Formula; Case; Functional; Remark; Result
wurtzite Al0.67Sc0.33N with Ti on 8.33% of the cation sites and C on 8.33% of the anion sites; stress-free, one quasi-random Al28Sc16Ti4C4N44 cell; DFT (r2SCAN); not checked against measurements; "lattice constant a 3.307 Å; lattice constant c 4.964 Å"
ZnO with 33.3% cation-site Mg doping in the layered-hexagonal (h-BN-type) phase, layers held planar; zero pressure, one Zn32Mg16O48 SQS; r²SCAN+rVV10; not checked against measurements; "lattice constant a 3.441 Å; lattice constant c 4.330 Å"
PbTiO3 perovskite; (001) thin film at a biaxial misfit strain of +2%, Amm2 symmetry, a ≤ b in pseudocubic notation; DFT (LDA); not checked against measurements; "lattice constant a 4.001 Å; lattice constant b 4.001 Å; lattice constant c 3.815 Å; volume per formula unit 61.07 Å³; mean bond angle at the anions that join octahedra 166.4 degrees"
HfO2 (polar orthorhombic, No. 29) doped with In and Ta on 6.25% and 6.25% of the cation sites respectively; zero pressure, one Hf28In2Ta2O64 SQS; DFT (r2SCAN); not checked against measurements; "lattice constant a 5.250 Å; lattice constant b 5.025 Å; lattice constant c 5.061 Å"
layered hexagonal (held flat) AlN with Gd on 16.7% of the cation sites; clamped to the wurtzite phase's (0001) plane at -3% biaxial strain, one quasi-random Al40Gd8N48 cell; DFT (LDA); not checked against measurements; "lattice constant a 3.112 Å; lattice constant c 5.661 Å"
wurtzite AlN with Zn on 16.7% of the cation sites and Ti on 16.7% of the cation sites; stress-free, one quasi-random Al32Zn8Ti8N48 cell; r²SCAN+rVV10; not checked against measurements; "lattice constant a 3.164 Å; lattice constant c 5.029 Å"
rock-salt AlN doped with 4.17 at.% Gd (cation basis); zero pressure, one Al46Gd2N48 SQS; DFT (r2SCAN); not checked against measurements; lattice constant a 4.098 Å
AlN with 16.7% cation-site Cr doping in the layered-hexagonal (h-BN-type) phase, layers held planar; zero pressure, one Al40Cr8N48 SQS; DFT (r2SCAN); "not checked against measurements; an electronic state is unsure"; "lattice constant a 3.328 Å; lattice constant c 4.128 Å"